Relaxed structures from a DFT study of the reaction O-H* + Sn(iPr)(NMe2)3 → O-Sn(iPr)(NMe2)2* + HNMe2 (first ligand exchange) on hydroxylated α-Al2O3(0001), with 15.3 bridging OH per nm²

They can include metastable forms, forms that only their symmetry keeps from distorting, and reference structures, such as a clean host or a free molecule. Many lattices were held, and may come from another functional. Learned potentials proposed many of the starting structures, and made any amorphous part.

A slab (49 Al, 9 C, 46 H, 3 N, 84 O and 1 Sn atoms), relaxed in r2SCAN+rVV10 with the first 35 atoms held:
192
Lattice="12.5758 0 0 -6.2879 10.891 0 0 0 27.5" pbc="T T F"
Al 0.001 0 6
Al 8.085 1.556 6
Al 3.594 3.112 6
Al -0.897 4.668 6
Al 7.187 6.224 6
Al 2.696 7.78 6
Al -1.796 9.335 6
O 11.002 0.59 6.137
O 1.299 1.069 6.137
O 3.871 1.453 6.137
O 6.511 2.146 6.137
O 9.383 2.625 6.137
O -0.621 3.009 6.137
O 2.019 3.702 6.137
O 4.892 4.181 6.137
O 7.464 4.565 6.137
O -2.472 5.258 6.137
O 0.401 5.737 6.137
O 2.972 6.121 6.137
O 5.612 6.814 6.137
O -4.091 7.293 6.137
O -1.519 7.677 6.137
O 1.121 8.369 6.137
O 3.994 8.848 6.137
O 6.565 9.233 6.137
O -3.37 9.925 6.137
O -0.498 10.404 6.137
O 2.074 10.789 6.137
Al 5.391 1.038 7.002
Al 0.899 2.594 7.002
Al 8.984 4.149 7.002
Al 4.492 5.705 7.002
Al 0.001 7.261 7.002
Al -4.491 8.817 7.002
Al 3.594 10.373 7.002
Al 2.695 0.52 7.279
Al 10.781 2.074 7.279
Al 6.289 3.63 7.279
Al 1.798 5.187 7.279
Al -2.695 6.744 7.28
Al 5.391 8.299 7.279
Al 0.899 9.854 7.279
O 4.276 0.069 8.276
O 6.789 0.558 8.273
O 9.601 0.931 8.279
O -0.219 1.626 8.282
O 2.295 2.117 8.276
O 5.109 2.488 8.276
O 7.872 3.175 8.279
O 10.38 3.672 8.282
O 0.612 4.045 8.279
O 3.38 4.732 8.278
O 5.893 5.224 8.277
O 8.699 5.598 8.28
O -1.118 6.292 8.281
O 1.397 6.781 8.274
O 4.211 7.153 8.276
O 6.97 7.846 8.278
O -3.096 8.34 8.278
O -0.285 8.71 8.278
O 2.482 9.398 8.278
O 4.994 9.894 8.278
O -4.776 10.269 8.276
Al 8.087 1.55 9.146
Al 3.595 3.109 9.15
Al -0.899 4.673 9.149
Al 2.697 7.772 9.145
Al 0.003 0.002 9.157
Al 7.187 6.226 9.15
Al -1.799 9.339 9.154
Al 5.387 1.034 9.602
Al 0.893 2.6 9.609
Al 8.985 4.148 9.607
Al 4.493 5.699 9.605
Al -0.009 7.268 9.607
Al -4.489 8.822 9.607
Al 3.598 10.364 9.608
O -0.681 10.295 10.449
O 8.361 0.106 10.456
O 11.192 0.468 10.467
O 1.105 0.971 10.459
O 3.874 1.687 10.454
O 6.698 2.021 10.461
O 9.196 2.514 10.471
O -0.631 3.246 10.47
O 2.204 3.599 10.459
O 4.711 4.073 10.466
O 7.466 4.763 10.467
O -2.299 5.158 10.479
O 0.214 5.636 10.454
O 2.976 6.34 10.455
O 5.802 6.681 10.464
O 8.287 7.186 10.466
O -1.532 7.913 10.462
O 1.311 8.248 10.459
O 3.819 8.735 10.462
O 6.571 9.448 10.466
O -3.189 9.834 10.462
Al 2.697 0.552 11.388
Al 10.786 2.067 11.37
Al 6.292 3.6 11.384
Al 1.799 5.186 11.378
Al -2.707 6.789 11.412
Al 5.409 8.282 11.381
Al 0.891 9.824 11.39
Al 0.006 0.013 11.734
Al 8.058 1.522 11.709
Al 3.577 3.141 11.721
Al -0.916 4.725 11.707
Al 7.176 6.182 11.715
Al 2.686 7.791 11.708
Al -1.798 9.377 11.722
O 4.087 0.013 12.613
O 6.921 0.414 12.577
H 4.84 0.631 12.625
O 9.618 1.099 12.551
O -0.434 1.559 12.609
O 2.423 2.036 12.563
H 0.332 2.161 12.642
O 5.113 2.644 12.57
O 7.654 3.026 12.649
O 10.48 3.616 12.62
O 0.604 4.227 12.568
O 3.172 4.658 12.629
O 6.063 5.061 12.615
H 3.916 5.285 12.649
O 8.718 5.892 12.637
O -1.322 6.249 12.604
O 1.561 6.661 12.595
H -0.596 6.897 12.644
O 4.224 7.315 12.566
O 6.751 7.699 12.624
O -3.017 8.316 12.582
O -0.28 8.873 12.564
O 2.289 9.311 12.615
O 5.18 9.76 12.622
H 3.04 9.931 12.616
O -4.739 10.55 12.63
H 8.495 3.503 12.662
H 7.604 8.153 12.665
H -4.309 9.689 12.738
H 9.162 5.065 12.856
H 7.225 0.119 13.437
H 2.666 1.693 13.426
H -1.697 3.318 13.445
H 6.48 4.807 13.444
H 1.971 6.365 13.413
H 5.608 9.49 13.44
H 9.811 1.274 13.472
H 5.257 2.954 13.465
H 0.772 4.507 13.469
H 4.377 7.618 13.463
H -2.784 8.081 13.514
H -0.109 9.106 13.5
H 7.82 7.485 14.849
H 2.209 0.415 14.882
H 1.915 8.108 14.956
H 2.047 10.396 14.978
H 4.613 1.014 15.098
H -2.989 5.948 15.123
H 0.386 7.248 15.144
H -4.508 9.217 15.084
N -2.797 8.009 15.377
N 0.283 9.337 15.369
H 6.964 0.521 15.497
C 0.987 8.07 15.542
C -4.242 8.229 15.469
H 2.367 1.974 15.714
H -1.409 6.452 15.727
C 1.18 10.452 15.655
C 2.581 0.898 15.791
C -2.48 6.645 15.799
C 4.076 0.685 15.997
Sn -1.612 9.489 16.195
H -4.636 8.137 16.496
H 1.997 0.521 16.637
H 1.244 7.847 16.591
H 1.583 10.451 16.682
H -2.798 6.431 16.833
H 4.366 2.499 17.145
C 4.584 1.427 17.231
H 5.663 1.32 17.381
H 4.091 1.067 18.14
N -1.374 8.853 18.138
H -3.38 8.256 18.319
H 0.62 9.484 18.326
C -2.561 8.636 18.937
C -0.274 9.344 18.939
H -0.488 10.301 19.45
H -2.921 9.546 19.453
H -2.366 7.883 19.718
H -0.019 8.613 19.723

A slab (49 Al, 9 C, 46 H, 3 N, 84 O and 1 Sn atoms), relaxed in r2SCAN+rVV10 with the first 35 atoms held:
192
Lattice="12.5758 0 0 -6.2879 10.891 0 0 0 27.5" pbc="T T F"
Al 0.001 0 6
Al 8.085 1.556 6
Al 3.594 3.112 6
Al -0.897 4.668 6
Al 7.187 6.224 6
Al 2.696 7.78 6
Al -1.796 9.335 6
O 11.002 0.59 6.137
O 1.299 1.069 6.137
O 3.871 1.453 6.137
O 6.511 2.146 6.137
O 9.383 2.625 6.137
O -0.621 3.009 6.137
O 2.019 3.702 6.137
O 4.892 4.181 6.137
O 7.464 4.565 6.137
O -2.472 5.258 6.137
O 0.401 5.737 6.137
O 2.972 6.121 6.137
O 5.612 6.814 6.137
O -4.091 7.293 6.137
O -1.519 7.677 6.137
O 1.121 8.369 6.137
O 3.994 8.848 6.137
O 6.565 9.233 6.137
O -3.37 9.925 6.137
O -0.498 10.404 6.137
O 2.074 10.789 6.137
Al 5.391 1.038 7.002
Al 0.899 2.594 7.002
Al 8.984 4.149 7.002
Al 4.492 5.705 7.002
Al 0.001 7.261 7.002
Al -4.491 8.817 7.002
Al 3.594 10.373 7.002
Al 2.695 0.519 7.279
Al 10.781 2.074 7.278
Al 6.288 3.631 7.278
Al 1.798 5.187 7.279
Al -2.694 6.743 7.279
Al 5.39 8.298 7.279
Al 0.899 9.854 7.278
O 4.275 0.067 8.28
O 6.788 0.559 8.277
O 9.6 0.932 8.276
O -0.215 1.622 8.281
O 2.297 2.114 8.278
O 5.107 2.487 8.278
O 7.869 3.178 8.278
O 10.382 3.671 8.276
O 0.617 4.042 8.277
O 3.378 4.733 8.278
O 5.889 5.227 8.277
O 8.7 5.6 8.277
O -1.115 6.29 8.279
O 1.397 6.781 8.274
O 4.209 7.154 8.277
O 6.97 7.847 8.281
O -3.094 8.339 8.278
O -0.284 8.711 8.275
O 2.48 9.403 8.275
O 4.992 9.895 8.276
O -4.774 10.267 8.28
Al 8.089 1.554 9.147
Al -0.894 4.666 9.148
Al 7.186 6.223 9.15
Al 2.695 7.779 9.15
Al 3.595 3.111 9.151
Al -1.795 9.333 9.151
Al -6.287 10.889 9.153
Al 5.387 1.038 9.606
Al 0.898 2.594 9.609
Al 8.981 4.151 9.604
Al 4.486 5.707 9.608
Al 0 7.26 9.606
Al -4.496 8.82 9.61
Al 3.593 10.37 9.605
O 8.363 0.123 10.456
O 11.186 0.478 10.466
O 1.112 0.964 10.467
O 3.871 1.678 10.462
O 6.696 2.033 10.465
O 9.196 2.522 10.461
O -0.622 3.232 10.462
O 2.204 3.589 10.469
O 4.706 4.076 10.461
O 7.465 4.79 10.458
O -2.29 5.143 10.465
O 0.211 5.627 10.457
O 2.966 6.34 10.457
O 5.796 6.698 10.471
O 8.297 7.189 10.464
O -1.518 7.902 10.461
O 1.306 8.257 10.452
O 3.804 8.741 10.453
O 6.561 9.455 10.468
O -3.186 9.812 10.471
O -0.685 10.299 10.462
Al 2.698 0.518 11.384
Al 10.781 2.072 11.378
Al 6.291 3.629 11.375
Al 1.797 5.188 11.396
Al -2.693 6.743 11.377
Al 5.375 8.291 11.398
Al 0.903 9.847 11.371
Al 12.554 0.015 11.722
Al 8.061 1.571 11.714
Al 3.574 3.137 11.718
Al -0.919 4.687 11.711
Al 7.165 6.246 11.715
Al 2.671 7.784 11.718
Al -1.812 9.358 11.724
O 6.943 0.434 12.602
H 4.83 0.601 12.645
O 9.605 1.11 12.567
O -0.42 1.541 12.628
O 2.455 1.998 12.614
H 0.336 2.156 12.645
O 5.116 2.657 12.566
O 7.667 3.094 12.626
O -2.036 3.553 12.614
H 8.426 3.704 12.641
O 0.618 4.21 12.572
O 3.171 4.652 12.629
O 6.059 5.098 12.61
H 3.895 5.303 12.648
O 8.707 5.772 12.568
O -1.317 6.214 12.61
O 1.532 6.666 12.583
H -0.554 6.824 12.607
O 4.207 7.34 12.57
O 6.767 7.766 12.632
O -2.931 8.22 12.614
H 7.516 8.389 12.641
O -0.269 8.885 12.571
O 2.276 9.32 12.606
O 5.128 9.785 12.6
H 3.042 9.921 12.608
O -4.767 10.435 12.571
O -2.216 10.88 12.629
H 7.359 0.108 13.406
H 2.885 1.696 13.419
H -1.595 3.251 13.414
H 6.51 4.769 13.393
H -2.498 7.918 13.418
H 5.467 9.477 13.445
H 9.743 1.441 13.455
H 5.272 2.954 13.463
H 0.813 4.527 13.455
H 8.857 6.081 13.463
H 1.781 6.47 13.504
H 4.285 7.653 13.491
H -0.057 9.159 13.466
H -4.611 10.725 13.47
H -0.356 5.789 14.844
H 5.992 6.514 14.79
H 3.145 10.466 14.838
H 4.408 5.764 14.912
H -0.077 7.501 15.104
H 8.05 0.617 15.211
H 6.35 8.741 15.228
H 1.491 4.177 15.381
C 5.081 6.475 15.398
N 4.484 7.815 15.41
N 1.576 6.279 15.549
C 0.133 6.509 15.512
C 2.412 10.713 15.61
C 5.474 8.774 15.893
N 1.613 9.543 15.935
H 5.073 9.792 15.889
C 1.867 4.948 16.07
H 2.944 4.787 16.164
H 5.349 6.106 16.406
Sn 2.653 7.829 16.379
H -0.138 10.613 16.359
H 9.221 0.263 16.481
H -0.345 6.42 16.505
C 0.527 9.88 16.841
H 5.844 8.553 16.91
H 1.4 4.755 17.052
H -0.076 8.997 17.072
H 0.858 10.326 17.797
C 2.918 7.572 18.547
H 3.65 6.761 18.645
H 4.451 9.129 18.725
H 1.197 6.24 18.807
H 2.806 9.693 19.033
H 0.855 7.939 19.147
C 1.617 7.157 19.228
C 3.49 8.847 19.162
H 3.642 8.72 20.242
H 1.784 6.983 20.299

A slab (49 Al, 9 C, 46 H, 3 N, 84 O and 1 Sn atoms), relaxed in r2SCAN+rVV10 with the first 35 atoms held:
192
Lattice="12.5758 0 0 -6.2879 10.891 0 0 0 27.5" pbc="T T F"
Al 0.001 0 6
Al 8.085 1.556 6
Al 3.594 3.112 6
Al -0.897 4.668 6
Al 7.187 6.224 6
Al 2.696 7.78 6
Al -1.796 9.335 6
O 11.002 0.59 6.137
O 1.299 1.069 6.137
O 3.871 1.453 6.137
O 6.511 2.146 6.137
O 9.383 2.625 6.137
O -0.621 3.009 6.137
O 2.019 3.702 6.137
O 4.892 4.181 6.137
O 7.464 4.565 6.137
O -2.472 5.258 6.137
O 0.401 5.737 6.137
O 2.972 6.121 6.137
O 5.612 6.814 6.137
O -4.091 7.293 6.137
O -1.519 7.677 6.137
O 1.121 8.369 6.137
O 3.994 8.848 6.137
O 6.565 9.233 6.137
O -3.37 9.925 6.137
O -0.498 10.404 6.137
O 2.074 10.788 6.137
Al 5.39 1.038 7.002
Al 0.899 2.594 7.002
Al 8.984 4.149 7.002
Al 4.492 5.705 7.002
Al 0.001 7.261 7.002
Al -4.49 8.817 7.002
Al 3.594 10.373 7.002
Al 2.696 0.519 7.279
Al 10.779 2.075 7.279
Al 6.289 3.631 7.279
Al 1.797 5.187 7.278
Al -2.694 6.743 7.28
Al 5.391 8.299 7.279
Al 0.898 9.854 7.28
O 4.275 0.066 8.28
O 6.787 0.559 8.278
O 9.598 0.932 8.28
O -0.216 1.622 8.279
O 2.296 2.115 8.276
O 5.108 2.487 8.277
O 7.869 3.178 8.28
O 10.381 3.67 8.277
O 0.616 4.043 8.278
O 3.378 4.734 8.278
O 5.89 5.227 8.277
O 8.701 5.599 8.277
O -1.114 6.289 8.278
O 1.398 6.782 8.276
O 4.209 7.156 8.276
O 6.97 7.847 8.28
O -3.094 8.339 8.278
O -0.283 8.711 8.278
O 2.479 9.402 8.279
O 4.991 9.894 8.277
O -4.774 10.268 8.277
Al 3.596 3.11 9.146
Al -0.898 4.667 9.15
Al 7.19 6.223 9.15
Al 2.695 7.777 9.147
Al -6.286 10.889 9.146
Al 8.085 1.554 9.153
Al -1.795 9.334 9.157
Al 5.388 1.034 9.608
Al 0.895 2.594 9.606
Al 8.982 4.151 9.609
Al 4.491 5.707 9.604
Al -0.004 7.263 9.609
Al -4.49 8.816 9.608
Al 3.586 10.374 9.608
O 8.357 0.119 10.466
O 11.185 0.478 10.465
O 1.113 0.967 10.463
O 3.87 1.678 10.462
O 6.693 2.032 10.466
O 9.194 2.519 10.466
O -0.622 3.233 10.461
O 2.204 3.589 10.463
O 4.705 4.078 10.458
O 7.462 4.788 10.461
O -2.287 5.145 10.466
O 0.215 5.63 10.458
O 2.974 6.344 10.455
O 5.797 6.7 10.465
O 8.296 7.184 10.462
O -1.524 7.897 10.46
O 1.307 8.254 10.464
O 3.808 8.743 10.461
O 6.568 9.459 10.463
O -3.19 9.813 10.47
O -0.689 10.295 10.461
Al 2.7 0.513 11.383
Al 10.777 2.076 11.383
Al 6.29 3.629 11.379
Al 1.799 5.185 11.373
Al -2.693 6.744 11.398
Al 5.392 8.297 11.378
Al 0.888 9.844 11.397
Al 12.551 0.022 11.709
Al 8.059 1.569 11.723
Al 3.572 3.133 11.709
Al -0.918 4.692 11.715
Al 7.167 6.243 11.716
Al 2.674 7.8 11.711
Al -1.813 9.338 11.732
O 6.925 0.446 12.601
H 4.845 0.582 12.625
O 9.604 1.099 12.567
O -0.423 1.543 12.625
O 2.461 1.998 12.617
H 0.324 2.169 12.639
O 5.112 2.67 12.564
O 7.662 3.096 12.627
O -2.04 3.555 12.609
H 8.419 3.709 12.645
O 0.625 4.208 12.562
O 3.174 4.653 12.622
O 6.048 5.109 12.613
H 3.929 5.269 12.638
O 8.705 5.763 12.567
O -1.319 6.204 12.625
O 1.562 6.654 12.598
O 4.217 7.323 12.563
O 6.766 7.769 12.617
O -2.951 8.218 12.596
H 7.532 8.372 12.633
O -0.272 8.885 12.569
O 2.28 9.32 12.623
O 5.147 9.776 12.607
H 3.032 9.939 12.632
O -4.78 10.462 12.597
O -2.212 10.875 12.624
H -0.593 6.853 12.651
H 1.578 0.008 13.448
H 7.265 0.132 13.444
H 2.912 1.718 13.419
H -1.626 3.261 13.426
H 6.481 4.809 13.418
H 1.993 6.341 13.399
H 5.576 9.48 13.416
H 9.763 1.376 13.47
H 5.247 3.004 13.452
H 0.781 4.507 13.458
H 8.909 6.047 13.459
H 4.38 7.607 13.463
H -2.67 8.004 13.505
H -0.116 9.122 13.504
H 3.158 0.176 14.874
H 5.303 1.382 14.874
H 7.879 7.348 14.868
H 1.772 7.943 14.921
H 0.175 7.201 14.999
H -4.409 9.061 15.074
H 2.061 10.236 15.074
H -2.854 5.741 15.347
H 4.028 2.475 15.444
N 0.24 9.262 15.42
N -2.754 7.838 15.544
C 0.832 7.927 15.486
C -4.195 8.082 15.512
C 4.586 1.557 15.682
C 3.625 0.386 15.843
H 7.097 0.374 15.814
C 1.237 10.259 15.804
C -2.468 6.5 16.045
H -1.394 6.335 16.135
Sn -1.638 9.41 16.269
H 1.046 7.597 16.517
H 7.905 8.024 16.507
H 5.141 1.757 16.605
H 2.005 1.551 16.688
H 1.686 10.068 16.793
C 2.577 0.644 16.92
H -2.924 6.301 17.029
H -4.425 10.712 17.02
H 3.042 0.796 17.9
N -1.403 9.003 18.275
H -3.26 8.024 18.409
H 0.355 10.137 18.492
C -2.587 8.627 19.024
C -0.536 9.858 19.06
H -3.161 9.493 19.402
H -1.026 10.789 19.402
H -2.308 8.02 19.899
H -0.196 9.33 19.964

A slab (49 Al, 7 C, 39 H, 2 N, 84 O and 1 Sn atoms), relaxed in r2SCAN+rVV10 with the first 35 atoms held:
182
Lattice="12.5758 0 0 -6.2879 10.891 0 0 0 27.5" pbc="T T F"
Al 0.001 0 6
Al 8.085 1.556 6
Al 3.594 3.112 6
Al -0.897 4.668 6
Al 7.187 6.224 6
Al 2.696 7.78 6
Al -1.796 9.335 6
O 11.002 0.59 6.137
O 1.299 1.069 6.137
O 3.871 1.453 6.137
O 6.511 2.146 6.137
O 9.383 2.625 6.137
O -0.621 3.009 6.137
O 2.019 3.702 6.137
O 4.892 4.181 6.137
O 7.464 4.565 6.137
O -2.472 5.258 6.137
O 0.401 5.737 6.137
O 2.972 6.121 6.137
O 5.612 6.814 6.137
O -4.091 7.293 6.137
O -1.519 7.677 6.137
O 1.121 8.369 6.137
O 3.994 8.848 6.137
O 6.565 9.233 6.137
O -3.37 9.925 6.137
O -0.498 10.404 6.137
O 2.074 10.789 6.137
Al 5.391 1.038 7.002
Al 0.899 2.594 7.002
Al 8.984 4.149 7.002
Al 4.492 5.705 7.002
Al 0.001 7.261 7.002
Al -4.491 8.817 7.002
Al 3.594 10.373 7.002
Al 2.695 0.519 7.279
Al 10.781 2.075 7.279
Al 6.289 3.631 7.279
Al 1.797 5.186 7.28
Al -2.694 6.742 7.28
Al 5.391 8.298 7.278
Al 0.899 9.855 7.279
O 4.278 0.069 8.276
O 6.789 0.56 8.277
O 9.599 0.932 8.278
O -0.216 1.622 8.279
O 2.297 2.114 8.278
O 5.107 2.488 8.28
O 7.87 3.178 8.277
O 10.382 3.672 8.278
O 0.616 4.044 8.279
O 3.378 4.733 8.28
O 5.888 5.227 8.274
O 8.702 5.6 8.277
O -1.113 6.291 8.283
O 1.397 6.782 8.278
O 4.208 7.155 8.277
O 6.971 7.844 8.275
O -3.091 8.337 8.275
O -0.284 8.71 8.283
O 2.477 9.402 8.28
O 4.989 9.895 8.275
O -4.773 10.266 8.275
Al 8.088 1.558 9.148
Al 7.188 6.222 9.146
Al 2.696 7.777 9.146
Al -1.799 9.338 9.146
Al 3.593 3.108 9.153
Al -0.897 4.667 9.153
Al -6.286 10.888 9.152
Al 5.386 1.039 9.607
Al 0.896 2.59 9.608
Al 8.984 4.157 9.61
Al 4.49 5.702 9.605
Al -0.007 7.26 9.61
Al -4.492 8.819 9.607
Al 3.594 10.375 9.605
O 7.451 4.785 10.442
O 6.552 9.448 10.444
O -3.175 9.819 10.449
O 8.364 0.125 10.459
O 11.186 0.477 10.466
O 1.107 0.96 10.459
O 3.87 1.672 10.468
O 6.696 2.032 10.466
O 9.198 2.524 10.464
O -0.619 3.234 10.462
O 2.206 3.587 10.464
O 4.703 4.073 10.464
O -2.278 5.148 10.469
O 0.216 5.635 10.47
O 2.973 6.344 10.46
O 5.795 6.698 10.465
O 8.298 7.191 10.461
O -1.524 7.895 10.482
O 1.304 8.254 10.466
O 3.803 8.742 10.46
O -0.682 10.301 10.46
Al 2.687 0.51 11.395
Al 10.785 2.073 11.382
Al 6.288 3.63 11.377
Al 1.803 5.18 11.377
Al -2.705 6.738 11.426
Al 5.389 8.294 11.373
Al 0.905 9.858 11.368
Al 12.561 0.016 11.724
Al 8.066 1.585 11.716
Al 3.575 3.122 11.723
Al -0.917 4.688 11.72
Al 7.173 6.234 11.708
Al 2.675 7.798 11.711
Al -1.818 9.342 11.703
O 8.705 5.753 12.525
H 7.519 8.4 12.535
O -4.764 10.453 12.525
O 6.956 0.442 12.619
O 9.604 1.105 12.568
O -0.427 1.541 12.625
O 2.443 2 12.593
H 0.344 2.136 12.646
O 5.12 2.651 12.566
O 7.665 3.108 12.62
O -2.032 3.554 12.618
H 8.41 3.738 12.625
O 0.627 4.214 12.566
O 3.178 4.651 12.625
O 6.042 5.112 12.607
H 3.94 5.258 12.642
O 1.57 6.657 12.616
H -0.555 6.827 12.637
O 4.217 7.327 12.568
O 6.778 7.772 12.617
O -2.93 8.239 12.636
O -0.264 8.893 12.563
O 2.278 9.322 12.621
O 5.14 9.773 12.6
H 3.037 9.932 12.637
O -2.208 10.855 12.644
H 4.827 0.59 12.657
O -1.306 6.208 12.655
H 7.418 0.141 13.408
H 2.751 1.683 13.445
H -1.6 3.246 13.42
H 6.463 4.814 13.418
H 2.029 6.334 13.399
H -0.099 9.273 13.427
H 5.537 9.509 13.434
H 9.767 1.398 13.465
H 5.283 2.93 13.468
H 0.795 4.494 13.467
H 8.856 5.905 13.492
H 4.354 7.642 13.463
H -4.508 10.27 13.458
H 0.526 7.639 14.523
Sn -2.793 8.196 14.596
H 6.965 6.646 15.046
H -1.635 5.463 15.133
N -3.538 6.334 15.135
H 6.653 8.634 15.07
N -4.128 9.722 15.098
H 3.703 0.253 15.263
H 2.059 0.903 15.393
H 6.482 10.364 15.426
H -0.733 9.658 15.455
H 9.623 4.373 15.565
H 7.467 5.059 15.645
C 0.208 7.72 15.564
C -5.468 9.473 15.601
C 2.706 0.052 15.665
C -2.572 5.398 15.69
C 7.702 6.135 15.67
C -0.993 8.636 15.762
H -0.004 6.713 15.933
H 1.056 8.103 16.147
H 7.578 6.466 16.714
H 7.073 9.26 16.683
H 2.762 0.043 16.767
H -2.369 5.544 16.764
C -1.432 8.655 17.227
H -2.273 9.327 17.413
H -1.721 7.654 17.561
H -0.6 8.979 17.864

A slab (49 Al, 7 C, 39 H, 2 N, 84 O and 1 Sn atoms), relaxed in r2SCAN+rVV10 with the first 35 atoms held:
182
Lattice="12.5758 0 0 -6.2879 10.891 0 0 0 27.5" pbc="T T F"
Al 0.001 0 6
Al 8.085 1.556 6
Al 3.594 3.112 6
Al -0.897 4.668 6
Al 7.187 6.224 6
Al 2.696 7.78 6
Al -1.796 9.335 6
O 11.002 0.59 6.137
O 1.299 1.069 6.137
O 3.871 1.453 6.137
O 6.511 2.146 6.137
O 9.383 2.625 6.137
O -0.621 3.009 6.137
O 2.019 3.702 6.137
O 4.892 4.181 6.137
O 7.464 4.565 6.137
O -2.472 5.258 6.137
O 0.401 5.737 6.137
O 2.972 6.121 6.137
O 5.612 6.814 6.137
O -4.091 7.293 6.137
O -1.519 7.677 6.137
O 1.121 8.369 6.137
O 3.994 8.848 6.137
O 6.565 9.233 6.137
O -3.37 9.925 6.137
O -0.498 10.404 6.137
O 2.074 10.789 6.137
Al 5.391 1.038 7.002
Al 0.899 2.594 7.002
Al 8.984 4.149 7.002
Al 4.492 5.705 7.002
Al 0.001 7.261 7.002
Al -4.491 8.817 7.002
Al 3.594 10.373 7.002
Al 2.696 0.521 7.28
Al 10.78 2.075 7.279
Al 6.287 3.63 7.279
Al 1.798 5.186 7.281
Al -2.695 6.741 7.277
Al 5.39 8.299 7.279
Al 0.901 9.855 7.279
O 4.281 0.065 8.282
O 6.788 0.557 8.281
O 9.599 0.932 8.277
O -0.214 1.624 8.277
O 2.297 2.117 8.279
O 5.108 2.486 8.279
O 7.866 3.176 8.28
O 10.377 3.671 8.273
O 0.616 4.047 8.281
O 3.376 4.731 8.279
O 5.887 5.225 8.272
O 8.696 5.598 8.274
O -1.115 6.291 8.279
O 1.397 6.783 8.277
O 4.206 7.153 8.277
O 6.971 7.848 8.276
O -3.09 8.338 8.276
O -0.28 8.71 8.281
O 2.478 9.401 8.279
O 4.994 9.898 8.274
O -4.769 10.269 8.277
Al -0.902 4.665 9.148
Al 7.181 6.22 9.141
Al -1.792 9.333 9.146
Al 0.006 0.005 9.152
Al 8.087 1.554 9.152
Al 3.597 3.109 9.158
Al 2.696 7.777 9.152
Al 5.39 1.037 9.613
Al 0.897 2.602 9.614
Al 8.97 4.148 9.606
Al 4.481 5.701 9.606
Al 0.004 7.259 9.604
Al -4.49 8.823 9.6
Al 3.599 10.375 9.604
O -0.633 3.235 10.448
O 8.301 7.184 10.44
O 3.816 8.743 10.446
O 8.368 0.123 10.458
O 11.191 0.482 10.463
O 1.115 0.972 10.466
O 3.872 1.674 10.46
O 6.69 2.03 10.477
O 9.19 2.52 10.462
O 2.207 3.592 10.48
O 4.701 4.078 10.463
O 7.453 4.786 10.462
O -2.295 5.145 10.456
O 0.204 5.647 10.473
O 2.959 6.331 10.463
O 5.801 6.7 10.454
O -1.515 7.896 10.47
O 1.311 8.247 10.478
O 6.574 9.469 10.451
O -3.176 9.815 10.46
O -0.668 10.287 10.477
Al 2.701 0.521 11.379
Al 10.776 2.076 11.378
Al 6.27 3.627 11.409
Al 1.776 5.179 11.424
Al -2.717 6.733 11.363
Al 5.415 8.314 11.377
Al 0.938 9.843 11.371
Al 12.557 0.027 11.728
Al 8.054 1.581 11.722
Al 3.576 3.148 11.73
Al -0.929 4.691 11.713
Al 7.174 6.247 11.7
Al 2.753 7.774 11.715
Al -1.806 9.349 11.706
O 8.695 5.758 12.549
H 4.534 6.402 12.49
O 6.952 0.408 12.61
H 4.839 0.607 12.645
O 9.598 1.103 12.564
O -0.427 1.553 12.623
O 2.481 1.979 12.634
H 0.31 2.191 12.644
O 5.106 2.686 12.588
O 7.657 3.105 12.628
O 10.519 3.557 12.601
H 8.42 3.71 12.639
O 0.583 4.244 12.555
O 3.159 4.666 12.629
O 6.035 5.148 12.615
O -1.391 6.2 12.634
O 4.291 7.34 12.552
O 6.809 7.786 12.578
O -2.956 8.232 12.577
H 7.567 8.396 12.599
O -0.263 8.819 12.614
O 2.301 9.296 12.609
O 5.129 9.778 12.579
O -4.76 10.444 12.562
O -2.19 10.864 12.628
O 1.673 6.67 12.703
H -0.773 6.94 12.671
H 3.057 9.909 12.65
H 0.884 7.206 12.856
H 7.382 0.154 13.432
H 2.978 1.632 13.382
H -1.633 3.275 13.417
H 6.436 4.821 13.427
H 5.408 9.427 13.429
H 9.778 1.376 13.464
H 5.093 3.04 13.505
H 0.757 4.503 13.501
H 8.888 5.995 13.455
H -2.655 7.975 13.451
H -0.17 9.252 13.467
H -4.617 10.719 13.468
Sn 3.177 5.19 14.534
H 5.577 7.463 14.486
H 1.17 2.651 14.977
H 3.055 7.769 15.036
N 1.218 4.748 15.11
N 4.499 3.683 15.186
H -0.639 5.726 15.201
H 3.109 2.1 15.297
H 0.765 6.797 15.275
H 6.093 5.044 15.429
H -0.326 3.397 15.521
C 5.143 7.535 15.483
C 0.772 3.456 15.599
C 0.381 5.827 15.605
C 3.698 7.055 15.562
H 4.781 1.654 15.661
C 4.024 2.445 15.78
H 6.49 3.353 15.77
H 5.179 8.589 15.795
C 5.707 4.12 15.867
H 5.776 6.988 16.19
H 1.03 3.261 16.652
H 0.305 5.845 16.704
H 3.808 2.535 16.859
H 5.563 4.305 16.947
C 3.278 6.903 17.021
H 2.228 6.639 17.152
H 3.882 6.142 17.528
H 3.45 7.848 17.553
